Computed values

Calculations on AlZn2O2N (space group #36) with derived from a search for surface states (r2SCAN) yield a surface band gap as a percentage of the bulk gap at the semi-local level of 95 %.
Calculations on Ag2MgGeSe4 (space group I-4) with r2SCAN+rVV10 yield an ε_s of 10.
With r2SCAN meta-GGA, we obtain for BiLaCaSrO6 (space group #7) a hole self-trapping energy of 0.505 eV and a position of the hole polaron level relative to the valence band edge of 1.55 eV.
Calculations on La5Cu6 intermetallic (space group #65) with r2SCAN meta-GGA yield a formation energy of -0.2 eV per atom.
Calculations on Sc4Hf3O12 (space group P-1) with r2SCAN meta-GGA yield a mass per unit volume of 6.83 g cm⁻³, an energy relative to the most stable decomposition products of 15 meV atom⁻¹ and a cohesive energy per atom of 7.46 eV per atom.
With r2SCAN+rVV10, we obtain for Rh5Te8 (space group P-3m1) a shear elastic modulus of 34 GPa and a Young modulus of 90 GPa.
With HSE06 hybrid DFT, we obtain for GaNdGe2O7 (space group #14) (remark: 4f levels left out) a calculated VBM–CBM gap of 5.0 eV.
Calculations on Ga2ZnGeN4 (space group #121) with HSE06 hybrid DFT yield an electron complexity factor (HSE06) of 1, a HSE06 conduction-band effective mass in the light-mass direction of 0.20 m0, a maximum eigenvalue of the electron effective mass tensor at the HSE06 level of 0.21 m0, a minimum vertical separation between the two lowest conduction bands near the CBM (HSE06) of 1.38 eV, an assured electron Fermi-surface complexity factor N_v*K* at the HSE06 level of 1 and an assured DOS mass m_d* for electrons from HSE06 of 0.20 m0.
Calculations on fergusonite NbYO4 (space group #15) with r2SCAN+rVV10 yield a formation energy of -3.5 eV per atom.
Calculations on bismuth gold tungsten oxide (BiAuW2O8) (space group #12) with r2SCAN+rVV10 yield an electron density-of-states effective mass of 3.28 m0, a density of states effective mass of holes m_dh of 3.47 m0, a minimum energy separation to the next conduction band for states near the CBM of 0.03 eV, an electron effective mass in the lightest direction of 1.05 m0, an electron effective mass in the heaviest direction of 3.29 m0 and an energy of the lowest opposite-spin conduction state above the conduction band minimum of 0.00 eV.
With a hydrogen-like model (on r2SCAN's band mass), we obtain for the point defect Na_i in barium lutetium oxide (Ba3Lu2O6) (space group #139) (remark: a hydrogen-like estimate) a donor level below the CBM of 0.03 eV and a distance of the deepest charge transition level from the closer band edge of 0.03 eV.
With HSE06 hybrid DFT, we obtain for KGaSb4 (space group Pnma) a magnetic moment per atom of 0.0 μ_B/atom.
Calculations on a (100) slab of scandium molybdenum oxide (Sc2Mo3O12) (space group #60) with r2SCAN meta-GGA yield a r2SCAN E_ads(H2, molecular) of -0.14 eV.
With r2SCAN meta-GGA, we obtain for a (310) slab of palladium selenide (Pd5Se4) (space group #87) (remark: perhaps lowered by a distortion) a γ_surf of 0.4 J/m2.
With r2SCAN meta-GGA, we obtain for Ni5SiP (space group #123) a mass per unit volume of 7.66 g cm⁻³, an energy relative to the most stable decomposition products of -19 meV atom⁻¹, a cohesive energy per atom of 4.97 eV per atom and a density of states at the Fermi level of 0.60 per eV per atom.
Calculations on AlSe (space group R3m) with r2SCAN+rVV10 yield a volume per atom of 25 Å3/atom.